Q: What does DD-r²SCAN give for the point defect Ni_Al in alpha-aluminum(III) oxide (R-3c) (net magnetization 1 μB (q = 0), 2 μB (q = -1))?
A: The mass-weighted displacement ΔQ between the charge states (0/-1) is 1.44 amu^½ Å and the largest displacement of an atom between the charge states (0/-1) is 0.13 Å.